Calculated properties

HSE06 on r2SCAN geometries gives an O atom (bonded to 2 In, 1 Ga and 1 Zn; 2.69 Å from the defect) at an O vacancy (charge 0; the missing O was bonded to 2 In and 2 Zn; nearest metals In at 2.1 Å, In at 2.1 Å, Zn at 2.5 Å, Zn at 2.6 Å and Ga at 3.7 Å) in amorphous InGaZnO4 with a low mass density of 5.24 g cm⁻³ (remark: such values missed their lab check; a learned potential made the glass; includes a lasting rearrangement of the glass) a ¹⁷O quadrupole coupling constant (C_Q) of 3.11 MHz. transition-state theory on ωB97M-V//r2SCAN+rVV10 gives the reaction O-H* + Ta(NtBu)(NMe2)3 → O-Ta(NHtBu)(NMe2)3* (Ta(NtBu)(NMe2)3 = (tert-butylimido)tris(dimethylamido)tantalum) on non-crystalline SiO2 with 4.1 surface OH groups per square nanometer (1.45 nm² supercell, gas pressure 10 Pa) (remark: r2SCAN+rVV10 missed its lab check on sticking probabilities; no saddle was found; one patch of a glass that a learned potential made; the product can fall back, so it assumes a further step that takes 1 s; the reference surface relaxed to a lower form; the slab has a lower form) a log10(r_net / s⁻¹) per site at 150 °C, competing reactions neglected of 4.1, a log10(r_net / s⁻¹) per site at 250 °C, competing reactions neglected of 4.1, a log10(r_net / s⁻¹) per site at 350 °C, competing reactions neglected of 2.2 and a log10(r_net / s⁻¹) per site at 450 °C, competing reactions neglected of -0.4. harmonic transition-state theory on rev-vdW-DF2 gives the reaction SiF* → F* + Si* on Si-terminated MnP-type RhSi(011) (axes b < a < c) (remark: this method missed its lab check on barriers) a log10 of the rate constant of the forward reaction in s⁻¹ at 200 °C of 6.1, a log10 of the rate constant of the forward reaction in s⁻¹ at 300 °C of 7.3, a log10 of the rate constant of the forward reaction in s⁻¹ at 400 °C of 8.1 and a base-10 logarithm of the per-site reverse rate constant in s⁻¹ at 300 °C and unit coverages of 4.5. r2SCAN+rVV10 gives Hf0.5Zr0.5O2 in the antipolar orthorhombic phase, space group Pbca (No. 61) (in-plane cell vectors of the polar phase's (111) plane scaled by 0% biaxial strain, own orientation of lowest energy, one special quasi-random Hf16Zr16O64 cell) (remark: not checked against measurements) a ΔE relative to the polar Pca2_1 film of -16.1 meV per formula unit. scalar-relativistic r2SCAN predicts that the isolated neutral Ru–I diatomic system (lowest-energy electronic state found) has an E(HOMO) at a distance of 0.35 Å of -4.04 eV, an E(HOMO) at a distance of 0.4 Å of -3.40 eV, an E(HOMO) at a distance of 0.45 Å of -4.85 eV, an E(HOMO) at a distance of 0.5 Å of -4.94 eV, an E(HOMO) at a distance of 0.6 Å of -3.83 eV and an E(HOMO) at a distance of 0.7 Å of -2.93 eV. LC-ωPBE-D3(BJ)/SMD//B3LYP-D4 predicts that the aqueous cleavage of the Si-O bond of Si(OH)3-OHf(OH)3 (a cluster model of a silicate of Hf) by OH⁻ (3 further explicit waters, etchant at 1 mol/L, associative path) (remark: this method missed its lab check; includes the metal's uptake of water; the metal may hold too few waters; forms with a further bridge, which can be much lower, were left out) has a complexation free energy at 25 °C (reactant complex minus separated reactants) of -77.9 kJ/mol, a Gibbs free energy of the first transition state (Si-O bond formation) relative to the separated reactants at 25 °C of 3.0 kJ/mol, a Gibbs free energy at 25 °C of adduct intermediate Int1 referenced to the infinitely separated reactants of -10.1 kJ/mol, a Gibbs free energy of the second intermediate (adduct) relative to the separated reactants at 25 °C of -30.3 kJ/mol, a G_rel of the 3rd TS (Si-O bond-breaking step, T = 25 °C, zero at isolated reactants) of -15.3 kJ/mol and a Gibbs energy ΔG of the post-reactive complex relative to the reactants at infinite separation (25 °C) of -60.9 kJ/mol. CCSD(T)//ωB97X-D3(BJ) predicts that the gas-phase reaction HN(CH3)2 + cyclo[OSiH2OSiH2OSiH2] → CH3N(CH3)SiH2OSiH2OSiH2OH (second reactant: a molecular model of a siloxane ring of three Si; surface modeled: silica) (remark: not checked against measurements) has a 298 K reaction enthalpy of 14.1 kJ/mol. r2SCAN with a full core hole predicts that an O atom (neighbours Zn at 1.91 Å (which has 4 O), Zn at 1.98 Å (4 O), In at 2.04 Å (4 O), In at 2.32 Å (6 O)) in amorphous In-Ga-Zn oxide (In:Ga:Zn = 1:1:2) (defect-free, quenched sample 4, 1 eV broadening, energy scale calibrated to ZnO's measured peak) (remark: not checked against measurements; a learned potential made the glass) has an O K-edge XANES peak height (absolute cross section, peak 1 of 3) of 0.89 Mb, an O K-edge absorption cross section at the 2nd of 3 peaks of 0.96 Mb and an oxygen K-edge X-ray absorption cross section at peak 3 of 3 of 0.51 Mb. RPBE//rev-vdW-DF2 predicts that Al(CH3CH(CH2)CH3)2(CH3O) adsorbed on Al-terminated Al3Ta(110) (remark: the same calculation in rev-vdW-DF2 missed its lab check on binding energies; a bond is so stretched that an adsorbate may be little more than its pieces; some starts fell apart, so it may be short-lived) has a harmonic Gibbs free energy of adsorption at 10 Pa and 200 °C of 0.75 eV, a harmonic Gibbs free energy of adsorption at 10 Pa and 300 °C of 1.06 eV and a harmonic Gibbs free energy of adsorption at 10 Pa and 400 °C of 1.36 eV. HISS predicts that vanadium at the Hf position in monoclinic HfO2 (space group P21/c, #14) (total spin moment of 1 μB in the 0 charge state and 2 μB in the -1 charge state) (remark: the host also self-traps holes; such values missed their lab check) has a 0 K emission peak width (FWHM) for capture of a VBM hole by the -1 charge state of 0.54 eV. r2SCAN predicts that a freestanding (110) thin film (t = 0.63 nm) of AlRh (space group Pm-3m, #221) (3 atomic layers thick, top surface covered by an ordered nitrogen overlayer at 8 atoms nm⁻²) (remark: magnetic here, unlike the bulk, perhaps spuriously; the adsorbed layer is unstable against desorbing as molecules) has a separation of atomic planes 1 and 2 from the top after relaxation of 2.196 Å and a separation of atomic planes 2 and 3 from the top after relaxation of 2.057 Å. optB88-vdW on rev-vdW-DF2 geometries gives an ordered monolayer of the thiol C12H26S (R-SH → RS* + ½ H2, R = dodecyl) on (110) face of bare molybdenum (remark: this kind of calculation missed its lab check) a packing density with the lowest energy per molecule among 3.58, 4.09 and 4.77 of 3.58 molecules/nm². optB88-vdW//rev-vdW-DF2 predicts that CN adsorbed on Hf/N-terminated HfN(100) (supercell area of 1.03 nm²) (remark: not checked against measurements) has an adsorbate formation energy, averaged over all adsorbates at 1.0/nm², with respect to CH4(g), NH3(g) and H2(g) of 1.12 eV, an adsorbate formation energy, averaged over all adsorbates at 2.9/nm², with respect to CH4(g), NH3(g) and H2(g) of 1.19 eV, an adsorbate formation energy, averaged over all adsorbates at 3.9/nm², with respect to CH4(g), NH3(g) and H2(g) of 1.22 eV, an adsorbate formation energy, averaged over all adsorbates at 4.9/nm², with respect to CH4(g), NH3(g) and H2(g) of 1.28 eV, an adsorbate formation energy, averaged over all adsorbates at 5.8/nm², with respect to CH4(g), NH3(g) and H2(g) of 1.36 eV and an adsorbate formation energy, averaged over all adsorbates at 6.8/nm², with respect to CH4(g), NH3(g) and H2(g) of 1.49 eV. B2GP-PLYP-D3(BJ)//ωB97X-D3(BJ) gives the gas-phase dissociative electron attachment e⁻ + InPhCl2 → InCl2⁻ + Ph (remark: not checked against measurements) a thermochemical threshold Eth(0 K) of -0.16 eV. PBEsol predicts that a Ge(In) center in zinc-blende InAs (space group F-43m, #216) (net charge +1 e) (remark: the host's gap nearly or wholly closes in this functional) has a Ge–As bond-stretching stiffness for each of the 4 As atoms closest to Ge of 4.9 eV/Å². ωB97M-V//ωB97X-D3(BJ) gives the dissociative attachment process e + InCl(OH) → Cl + In(OH)⁻ in the gas phase (remark: not checked against measurements) a thermochemical threshold Eth(0 K) of 1.97 eV. transition-state theory on optB88-vdW//r2SCAN+rVV10 predicts that the reaction [C2H3O2]* + Mo(CO)6 → [C2H3O2]Mo(CO)5* + CO at a full inhibitor layer of acetic acid (bound by AcOH + OH* → C2H3O2* + H2O; 5.4 per nm²) on non-crystalline Al2O3 with 7.2 surface OH groups per square nanometer (1.11 nm² supercell, gas pressure 10 Pa) (remark: not checked against measurements; one patch of a glass that a learned potential made; the reference layer relaxed to a lower form; the slab has a lower form; with estimated vibrations) has a log10(r_net / s⁻¹) per site at 150 °C, competing reactions neglected of -7.1, a log10(r_net / s⁻¹) per site at 250 °C, competing reactions neglected of -5.7 and a log10(r_net / s⁻¹) per site at 350 °C, competing reactions neglected of -4.7. HSE06 predicts that the Si(Y)-Va(O) associate in cubic Y2O3 (space group Ia-3, #206) (ground-state structure at each charge state q) (remark: not checked against measurements) has a formation energy change ΔE_form at the VBM for defect charge +3 and a -1.5% hydrostatic change in cell volume of -128 meV, a formation energy change ΔE_form at the VBM for defect charge +3 and a +1.5% hydrostatic change in cell volume of 101 meV, a ΔEf at -2% biaxial strain in the (001) plane, lowest-energy defect orientation, q = +3, EF = E_VBM of -156 meV, a ΔEf at +2% biaxial strain in the (001) plane, lowest-energy defect orientation, q = +3, EF = E_VBM of 219 meV, a formation energy at -1% strain under [110] uniaxial stress relative to the unstrained crystal, charge state +3, energetically most favourable orientation, Fermi level at the valence band maximum of -89 meV and a formation energy at +1% strain under [110] uniaxial stress relative to the unstrained crystal, charge state +3, energetically most favourable orientation, Fermi level at the valence band maximum of -11 meV. transition-state theory on r2SCAN+rVV10 gives the reaction Cl* + H* → HCl(g) (recombinative desorption) at two neighbouring top atoms (Si-Cl and Si-H) on Si(111) with H termination away from the reaction site (1.15 nm² supercell) (remark: this method missed its lab check on barriers; the saddle may be that of another motion) a log₁₀ of the first-order rate constant for barrier crossing at 400 °C, in s⁻¹ of -9.2, a log₁₀ of the first-order rate constant for barrier crossing at 600 °C, in s⁻¹ of -3.8, a log₁₀ of the first-order rate constant for barrier crossing at 800 °C, in s⁻¹ of -0.4 and a log₁₀ of the first-order rate constant for barrier crossing at 1000 °C, in s⁻¹ of 2.0. PBEsol predicts that polar orthorhombic ZrO2 whose cation sites are 6.25% La and 6.25% Al, with 3.12% of the O sites vacant to compensate (unstressed, a single quasi-random Zr28La2Al2O62 supercell, uniform P reversal in which polar and spacer layers trade places) (remark: the same calculation in r2SCAN+rVV10 missed its lab check; the polar phase is strongly distorted; includes an atom's hop to another site; real films switch at far lower fields) has an Ec,int from the path's maximum slope, forward direction of 8.9 MV/cm and an Ec,int from the path's maximum slope, backward direction of 7.6 MV/cm. harmonic transition-state theory on rev-vdW-DF2 gives the reaction SiHI* → SiH* + I* on Si-terminated TiSi(210) (axes b < c < a) (remark: this method missed its lab check on barriers; the saddle has no imaginary mode on a rigid slab) a log10 of the rate constant of the forward reaction in s⁻¹ at 200 °C of 10.1, a log10 of the rate constant of the forward reaction in s⁻¹ at 300 °C of 10.5, a log10 of the rate constant of the forward reaction in s⁻¹ at 400 °C of 10.8 and a base-10 logarithm of the per-site reverse rate constant in s⁻¹ at 300 °C and unit coverages of 11.3. RPBE on rescaled rev-vdW-DF2 geometries predicts that inward diffusion of C at the Ta(110) surface (1.6 C atoms/nm², from its most stable site up to 2.15 Å deep to that 2.15 to 4.3 Å deep) has an overall activation barrier Ea (not ZPE-corrected) of 1.86 eV. r2SCAN predicts that near-interfacial V_O defect with one Cl atom added, a-HfO2 on a-In2O3 (2.4 Å into the a-In2O3 from interface 1) (remark: one site in one model; a lower structure may be missing; not checked against measurements) has a reaction energy for defect passivation using Cl2 molecules as source or sink of atoms, Fermi level at the middle of the amorphous In2O3 band gap (exothermic negative) of 0.65 eV and a reaction energy for passivating the defect with HCl and liberating 1/2 H2, Fermi level at the middle of the amorphous In2O3 band gap (exothermic negative) of 1.62 eV. r2SCAN gives Si at the fcc Cu Σ5 (210)[001] symmetric tilt GB (solute on the Cu site 2.6 Å away from the interface plane, boundary area of 0.86 nm² per solute atom) (remark: this method missed its lab check) a segregation energy relative to a substitutional site in bulk Cu (negative = favorable segregation) of -0.03 eV. PBEsol on r2SCAN+rVV10 geometries gives a shorted capacitor of polar (Pca21) ZrO2 (111) between N-ended WN(0001) electrodes (6 cation planes thick, NiAs-type WN strained to fit the film, abrupt single-domain model, polarization counted from cubic fluorite) (remark: not checked against measurements; an electrode reconstructed) an internal electric field along the film normal (positive along the polarization) of -5.5 MV/cm. a collision-limit estimate on ωB97M(2)//PBE0-D3(BJ) predicts that the gas-phase reaction ZrCp(NEtMe)3 → ZrCp(NEtMe)2 + NEtMe (remark: not checked against measurements) has a log10 k∞ (s⁻¹), upper bound, 200 °C of -18.0, a log10 k∞ (s⁻¹), upper bound, 300 °C of -11.3 and a log10 k∞ (s⁻¹), upper bound, 400 °C of -6.6. LAK on r2SCAN geometries gives InP (F-43m) at a substitutional Mg doping level of 7.3×10²⁰ cm⁻³ (In-site dopant fraction x = 3.7%) (ordered neutral dopants, r2SCAN+rVV10 lattice parameters of the pristine host, spin-orbit coupling neglected) (remark: the same calculation in HSE06 missed its lab check) a theoretical bandgap shift of the undoped host with the same number of holes and a uniform compensating background of 0.011 eV, an increase in the absorption threshold energy on adding the same number of holes to the undoped host in jellium of 0.358 eV, an optical effective mass for the same hole doping modelled by a uniform neutralising background instead of dopants of 0.558 m_e and an unscreened plasma energy of the pristine host with as many holes and a uniform compensating background charge of 1.34 eV. B2GP-PLYP-D3(BJ)//ωB97X-D3(BJ) predicts that the reaction PtCl2(CO)2(g) + e⁻ → PtCl2(CO)⁻(g) + CO⁺(g) + e⁻ (remark: not checked against measurements) has a thermochemical threshold Eth(0 K) of 12.72 eV. LAK on r2SCAN geometries predicts that an O atom (bonded to 3 In and 1 Ga; 2.56 Å from the defect) at an O vacancy (charge 0; the missing O was bonded to 4 In; nearest metals In at 1.9 Å, In at 2.1 Å, In at 2.2 Å, In at 2.6 Å and In at 3.6 Å) in amorphous In-Ga oxide (In:Ga = 2:1) (remark: such values missed their lab check; a learned potential made the glass; it may ionize in a larger cell) has a ¹⁷O quadrupole coupling constant (C_Q) of 2.18 MHz. HSE06 + transition-state theory with a kT/h prefactor gives a Si DB backed by three Si atoms near the Si(001)/Si2N2O interface (1.0 Å into the Si from interface 2, total charge 0, reaction: Si• + HF → Si-F + H) (remark: one path at one site in one model; a route with other bond changes is lower; the released atom ends up bonded, not free; an end point may not be fully relaxed; not checked against measurements) a log₁₀ of the forward reaction rate (s⁻¹) including zero-point energy at 125 °C of 1.6, a log₁₀ of the forward reaction rate (s⁻¹) including zero-point energy at 400 °C of 6.5, a decadic logarithm of the ZPVE-corrected rate constant of the reverse reaction in s⁻¹ at 125 °C of -4.9 and a decadic logarithm of the ZPVE-corrected rate constant of the reverse reaction in s⁻¹ at 400 °C of 2.6. scalar-relativistic r2SCAN predicts that an isolated pair of neutral Mg and Pb atoms (lowest electronic state found, spin-unrestricted) has a Nα − Nβ at R = 0.25 Å of 0.00, a Nα − Nβ at R = 0.3 Å of 0.00, a Nα − Nβ at R = 0.35 Å of 0.00, a Nα − Nβ at R = 0.4 Å of 0.00, a Nα − Nβ at R = 0.45 Å of 0.00 and a Nα − Nβ at R = 0.5 Å of 0.00. r2SCAN + a Boltzmann size-effect model predicts that LiPd (space group P-6m2) ((10-10) top surface, current along [-12-10], single crystal with fully diffuse surfaces) (remark: not checked against measurements; its bulk resistivity comes from a calculation that missed its lab check) has a line resistivity at 295 K (5 nm CD, aspect ratio 1) of 10.2 μΩ-cm, a line resistivity at 295 K (10 nm CD, aspect ratio 1) of 6.52 μΩ-cm and a line resistivity at 295 K (20 nm CD, aspect ratio 1) of 4.56 μΩ-cm.